Calculated properties

compound & method & remark & length of the breaking Ru-C bond in the transition state [Å] & ν‡ (magnitude of the imaginary frequency, fixed slab) [cm^-1] & q$_{Bader}$(ads) at the TS [e] & ZPE correction to the forward barrier [eV] \\
\hline
decomposition of surface-bound Ru(cyclo-CH$_2$CHCHCHCHCH) to adsorbed Ru and adsorbed cyclo-CH$_2$CHCHCHCHCH on ruthenium (10-11) & rev-vdW-DF2 & the barrier may be too low, as DFT didn't follow the whole path & 3.32 & 45 & -0.65 & -0.03 \\